Simulation summary

gas-phase dissociative attachment (e + Mo(N<sub>2</sub>) → N<sub>2</sub> + Mo⁻)
functional: PBE0-D3(BJ)//ωB97X-D3(BJ)
remark: not checked against measurements
thermochemical threshold energy at 0 K: -0.33 eV

dissociative electron attachment to gas-phase WHCl<sub>3</sub> yielding H⁻ and WCl<sub>3</sub>
functional: B2GP-PLYP-D3(BJ)//ωB97X-D3(BJ)
remark: not checked against measurements
thermochemical threshold energy at 0 K: 2.29 eV

dissociative electron attachment to gas-phase IrF(CO)<sub>2</sub> yielding F⁻ and Ir(CO)<sub>2</sub>
functional: r2SCAN-D4//ωB97X-D3(BJ)
remark: not checked against measurements
thermochemical threshold energy at 0 K: 1.70 eV

gas-phase ion-pair formation e⁻ + BMe3(PH3) → BMe2(PH3)⁺ + CH3⁻ + e⁻
functional: B2GP-PLYP-D3(BJ)//ωB97X-D3(BJ)
remark: not checked against measurements
thermochemical threshold energy at 0 K: 8.99 eV

gas-phase DEA channel HfCl<sub>3</sub>(OCH<sub>2</sub>CF<sub>3</sub>) + e⁻ → HfCl<sub>3</sub> + OCH<sub>2</sub>CF<sub>3</sub>⁻
functional: ωB97M-V//ωB97X-D3(BJ)
remark: not checked against measurements
thermochemical threshold energy at 0 K: 2.92 eV

gas-phase dissociative ionization e⁻ + In(Me-amd) → In + Me-amd⁺ (rearranged) + 2 e⁻, Me-amd: N,N'-dimethylacetamidinato
functional: CCSD(T)//ωB97X-D3(BJ)
remark: not checked against measurements
thermochemical threshold energy at 0 K: 11.54 eV

gas-phase dissociative ionization e⁻ + ZrCl4(NMe3) → ZrCl4 + NMe3⁺ + 2 e⁻
functional: r2SCAN-D4//ωB97X-D3(BJ)
remark: not checked against measurements
thermochemical threshold energy at 0 K: 8.41 eV

O atom elimination from MoOI<sub>2</sub> upon gas-phase electron capture to leave the MoI<sub>2</sub>⁻ anion
functional: CCSD(T)//ωB97X-D3(BJ)
remark: not checked against measurements; a large triples correction
thermochemical threshold energy at 0 K: 3.80 eV